We ran DD-RSH-CAM with spin-orbit coupling on Li2SnSe3 in Cc and found that its calculated bandgap is 2.80 eV. We ran r2SCAN+rVV10 on BiSb2Se4 in R-3m and found that its calculated bandgap is 0.00 eV.